First-principles data

When Ag₃NbS₂Te₂ (C2) is calculated with r²SCAN, the E_form is -0.36 eV per atom.
We ran r²SCAN on Sr₂ZrPbO₆ (Pm) (remark: without LO-TO splitting) and found that its top zone-centre optical mode is 740 cm-1.